r2SCAN with HSE06 band edges run on HfSiO4 (space group I4_1/amd), Hf-site Mo, under the most favourable growth conditions for the dopant, Δμ_Mo = -2.09 eV and Δμ_Hf = -7.4 eV relative to the elemental phases (remark: not checked against measurements) finished: formation energy with Fermi level at valence band top (charge +2) = -3.33 eV, formation energy with Fermi level at valence band top (charge +1) = -1.39 eV, formation energy with Fermi level at valence band top (charge 0) = 1.73 eV, formation energy with Fermi level at valence band top (charge -1) = 6.12 eV, formation energy with Fermi level at valence band top (charge -2) = 12.78 eV, formation energy with Fermi level at valence band top (charge -3) = 19.48 eV